DFT (r2SCAN) run on La2PdPtCu (P2_1/m, no. 11) finished: V/N = 22.9 Å3/atom
DFT (r2SCAN) run on KLiBeS2 (I-4m2) finished: density of states effective mass for electrons = 0.48 m_e, NC (300 K) = 8.2e+18 per cm³, energy offset of the second conduction band from the first = 1.20 eV, effective mass of holes = 1.4 m_e, hole DOS mass mdh = 6.5 m_e, Nv at 300 K = 4.1e+20 per cm³
DFT (r2SCAN) run on BaMg2AuIn (I4mm, no. 107) finished: Vzz at the Ba nucleus = 6.58 ×10²¹ V/m², asymmetry parameter of the electric field gradient at Ba = 0.00, Ba quadrupolar coupling magnitude = 37.5 MHz, highest Ba NQR frequency = 18.8 MHz, Vzz at the Mg nucleus = 0.30 ×10²¹ V/m², asymmetry parameter of the electric field gradient at Mg = 0.05
DFT (r2SCAN) run on NbPdP (Pnma) finished: V/N = 14.8 Å3/atom
DFT (r2SCAN) run on Al2Am6SiS14 (P3, no. 143) finished: energy above hull (E_hull) = 14 meV atom⁻¹, E_coh = 4.58 eV/atom, density ρ = 6.51 g/cm³, formation energy E_f calculated with spin–orbit coupling (SOC) = -1.708 eV/atom
r²SCAN+rVV10 run on C4H6CdClN3O3S (P-1, no. 2) finished: single-crystal elastic constant C24 = -0.2 GPa, single-crystal elastic constant C25 = 2.8 GPa, single-crystal elastic constant C26 = -1.8 GPa, single-crystal elastic constant C34 = -3.4 GPa, single-crystal elastic constant C35 = 10.6 GPa, single-crystal elastic constant C36 = -4.5 GPa
r²SCAN+U run on Na3Li3Cr2F12 (Ia-3d, no. 230) finished: VB1–VB2 splitting in the spin channel of the VBM = 0.00 eV, ΔE to VB top of opposite spin = 2.26 eV
r²SCAN+rVV10 run on CrGeS3 (R-3, no. 148) finished: shear modulus = 25.8 GPa, tensile modulus = 64.4 GPa, Poisson's ratio (μ) = 0.25, density ρ = 3.79 g/cm³, bulk modulus B = 33.1 GPa, universal anisotropy index A^U = 5.6
r²SCAN shifted to the HSE06 gap run on BaLa2PtO5 (P4/mbm, no. 127) finished: photon energy at which the direct absorption coefficient reaches 1 μm⁻¹ = 4.00 eV, calculated absorption onset relative to the band gap = 0.33 eV, photon energy at which the direct absorption coefficient reaches 10 μm⁻¹ = 4.13 eV, direct optical absorption coefficient α at λ = 589 nm = 0.00 per μm, photovoltaic efficiency limit of a 0.5 μm film from direct optical transitions = 0.0 %
r²SCAN+U run on LaCu3Ti4O12 (Im-3, no. 204) finished: average net Bader charge per La atom = 2.11 e, average net Bader charge per Cu atom = 1.10 e, average net Bader charge per Ti atom = 2.37 e, average net Bader charge per O atom = -1.24 e
DFT (r2SCAN) run on AgScTe2O8 (Cmmm) finished: real part of the dielectric function at 633 nm = 5.0, imaginary part of the dielectric constant at a wavelength of 633 nm = 1.9
DFT (r2SCAN) run on Sc2MgZn5 (Amm2, no. 38) finished: bare intraband plasma frequency ħω_p = 4.68 eV, unscreened plasma energy (minimum over polarisation directions) = 4.16 eV, lowest plasmon frequency = 13.23 eV, plasmonic figure of merit −ε′/ε″ at 633 nm = 0.40, absorptance averaged over the solar spectrum in the opaque limit = 37 %, luminous transmittance of a 10 nm thick film = 30 %